formula; symmetry; case; theory; remark; substitutional energy [eV]
MgSeO4; Pnma; Br substituting for O (site 3 of 3), 1 in 32; r2SCAN+D4; -; 3.60
antiferroelectric PbZrO₃; -; sulfur-for-oxygen substitution (S_O) (site 5 of 5), substitution level 1/24; DFT-PBEsol; -; 2.92
Y₂Ga₂Se; R3̄m, #166; tellurium-for-selenium substitution (Te_Se), substitution level 1/7; DFT-PBEsol; -; 0.99
HfTi3Al2; P-3m1; Ga substituting for Al, 1 in 12; DFT-r2SCAN; -; -0.26
InGa2P2Sb; Imm2; Si substituting for P (next to 4 Ga), 1 in 10; DFT-HSE06; -; 1.28
Ga₃AlNP₃; Pmm2, #25; indium-for-aluminum substitution (In_Al), substitution level 1/4; MS0; doubtful: it includes the strain energy of another functional's geometry; 1.54
V₇Ge; Pm3̄, #200; tin-for-germanium substitution (Sn_Ge), substitution level 1/4; DFT-HSE06; -; 1.34
Cs₂WSBr₅; I4mm, #107; nitrogen-for-sulfur substitution (N_S), substitution level 1/4; PET-MAD-S 1.6 (machine-learned potential); -; 0.40
HfTaGe; I4/mmm, #139; lead-for-germanium substitution (Pb_Ge), substitution level 1/10; DFT-r2SCAN; -; 2.16
Pt₉In₂Bi; P4/mmm, #123; arsenic-for-bismuth substitution (As_Bi), substitution level 1/4; PET-OMat-S (machine-learned potential); -; 0.08
Ba₂Cu₄SnGe₃; C222, #21; bismuth-for-germanium substitution (Bi_Ge) (4-fold site), substitution level 1/9; PET-OMAD-S (machine-learned potential); -; 0.01
TiTaRu6; P4/mmm; Ni substituting for Ru (next to 8 Ru and 4 Ti), 1 in 24; DFT-HSE06; -; 0.15